Calculated properties

| Compound | Symmetry | Theory | Remark | Result |
|---|---|---|---|---|
| Cd$_{2}$GeS$_{4}$ | I$\bar{4}$ | HLE17 | - | directional harmonic mean hole mass ⟨1/m$_{h}$*⟩⁻¹ 1.516 m₀ |
| CuHg$_{2}$GaSe$_{3}$S | Cm | HISS+SOC | - | directional harmonic mean hole mass ⟨1/m$_{h}$*⟩⁻¹ 0.214 m₀ |
| CdScAsS | R3m | GGA-PBEsol | - | directional harmonic mean hole mass ⟨1/m$_{h}$*⟩⁻¹ 1.529 m₀; G$_{H}$ 10.82 GPa; Young's modulus (Voigt–Reuss–Hill average) 30.54 GPa; elastic tensor component C$_{11}$ 72.21 GPa; elastic tensor component C$_{12}$ 46.62 GPa |
| CaBeSi2As4 | I-4 | PBEsol+D3 | - | directional harmonic mean hole mass ⟨1/m$_{h}$*⟩⁻¹ 0.773 m₀ |
| Pb$_{3}$MgSnS$_{5}$ | R3m | r2SCAN meta-GGA | - | directional harmonic mean hole mass ⟨1/m$_{h}$*⟩⁻¹ 0.191 m₀ |
| Mo3TeS2Se3 | Cm | r2SCAN+SOC | - | directional harmonic mean hole mass ⟨1/m$_{h}$*⟩⁻¹ 0.991 m₀ |
| LaAgSeS | P3m1 | r2SCAN meta-GGA | - | directional harmonic mean hole mass ⟨1/m$_{h}$*⟩⁻¹ 0.682 m₀ |
| Rb2TlInTe2 | Pm | DFT-LDA | - | directional harmonic mean hole mass ⟨1/m$_{h}$*⟩⁻¹ 0.706 m₀ |
| tetragonal PbSnZnBeAs4 | #82 | HSE12 | - | directional harmonic mean hole mass ⟨1/m$_{h}$*⟩⁻¹ 0.119 m₀ |
| Ga$_{4}$SnSb$_{2}$Se | I$\bar{4}$2m | TASK | - | directional harmonic mean hole mass ⟨1/m$_{h}$*⟩⁻¹ 0.093 m₀ |
| ordered MgS$_{0.25}$Se$_{0.5}$Te$_{0.25}$ | R3m | AM05 | - | directional harmonic mean hole mass ⟨1/m$_{h}$*⟩⁻¹ 0.480 m₀ |
| K2LaBiSe4 | P2/m | r2SCAN meta-GGA | doubtful | directional harmonic mean hole mass ⟨1/m$_{h}$*⟩⁻¹ 0.918 m₀ |
| RbNaZrF$_{6}$ | P312 | r2SCAN meta-GGA | doubtful | directional harmonic mean hole mass ⟨1/m$_{h}$*⟩⁻¹ 5.299 m₀ |
| Hf$_{2}$Ir$_{2}$BiSb | P$\bar{4}$m2 | GGA-PBEsol | doubtful: the gap is so narrow that the bands may be inverted | directional harmonic mean hole mass ⟨1/m$_{h}$*⟩⁻¹ 0.142 m₀ |
| Zn$_{2}$GaBiO$_{6}$ | R3 | LMBJ | - | directional harmonic mean hole mass ⟨1/m$_{h}$*⟩⁻¹ 2.336 m₀ |
| Sr$_{4}$SbCl$_{5}$ | Immm | r2SCAN+D3(BJ)-ATM | doubtful | directional harmonic mean hole mass ⟨1/m$_{h}$*⟩⁻¹ 0.588 m₀ |
| Sc$_{2}$CuAgSe$_{4}$ | Cm | GGA-PBEsol | - | directional harmonic mean hole mass ⟨1/m$_{h}$*⟩⁻¹ 0.314 m₀; G$_{H}$ 25.91 GPa; Young's modulus (Voigt–Reuss–Hill average) 67.55 GPa; highest Γ-point phonon frequency of the simulation cell 269.0 cm-1; formation energy referenced to the C2/m phases of ScCuSe$_{2}$ and ScAgSe$_{2}$ 22.64 meV per atom; Hill-averaged Poisson ratio 0.303 |
| CuAlSiSe$_{4}$ | I$\bar{4}$ | GGA-PBEsol | doubtful | directional harmonic mean hole mass ⟨1/m$_{h}$*⟩⁻¹ 0.444 m₀ |
| KNaMgTe$_{2}$ | I$\bar{4}$m2 | WC | - | directional harmonic mean hole mass ⟨1/m$_{h}$*⟩⁻¹ 0.659 m₀; G$_{H}$ 6.02 GPa; Young's modulus (Voigt–Reuss–Hill average) 16.35 GPa; elastic tensor component C$_{11}$ 40.19 GPa; elastic tensor component C$_{12}$ 9.43 GPa |
| ordered Sc$_{0.4}$In$_{0.4}$Al$_{0.2}$N | R3m | GGA-PBEsol | - | directional harmonic mean hole mass ⟨1/m$_{h}$*⟩⁻¹ 0.553 m₀; G$_{H}$ 117.3 GPa; Young's modulus (Voigt–Reuss–Hill average) 295.7 GPa; elastic tensor component C$_{11}$ 389.9 GPa; elastic tensor component C$_{12}$ 130.3 GPa |
| Pb$_{2}$HfGeN$_{4}$ | Cm | r2SCAN meta-GGA | - | directional harmonic mean hole mass ⟨1/m$_{h}$*⟩⁻¹ 0.803 m₀ |
| Ag$_{2}$HgGeS$_{2}$Te$_{2}$ | C2 | mTASK | - | directional harmonic mean hole mass ⟨1/m$_{h}$*⟩⁻¹ 0.310 m₀ |
| Al$_{2}$PbBr$_{6}$ | R3 | rVV10 | - | directional harmonic mean hole mass ⟨1/m$_{h}$*⟩⁻¹ 1.197 m₀; G$_{H}$ 5.72 GPa; Young's modulus (Voigt–Reuss–Hill average) 14.88 GPa; elastic tensor component C$_{11}$ 23.73 GPa; elastic tensor component C$_{12}$ 8.57 GPa |
| K$_{5}$H$_{4}$Br | Immm | r2SCAN meta-GGA | - | directional harmonic mean hole mass ⟨1/m$_{h}$*⟩⁻¹ 3.188 m₀ |